Q: What does r2SCAN+rVV10 give for PdScAlTe5 (P2/m, monoclinic)?
A: The ρ_calc is 5.62 g/cc, the energy above the lowest-energy combination of other phases is 133 meV/atom, the crystal binding energy relative to isolated atoms is 3.73 eV per atom and the density of states at the Fermi level is 0.32 per eV per atom.

Task: estimate the DFT (r2SCAN) result for HfV (R-3m, rhombohedral).
Answer: ρ_calc 10.62 g/cc, crystal binding energy relative to isolated atoms 5.49 eV per atom and density of states at the Fermi level 1.193 per eV per atom